Calculated properties

| crystal | system | theory | remark | interlayer E$_{bind}$ (per interface) [meV/Å²] |
|---|---|---|---|---|
| multilayer WS$_{2}$ with 5 layers in AbA-BaB-AbA-BaB-AbA registry | site letters run upward through the stack, cations lowercase and anions uppercase | DFT (LDA) | not checked against measurements; the LDA lacks long-range dispersion | 12.67 |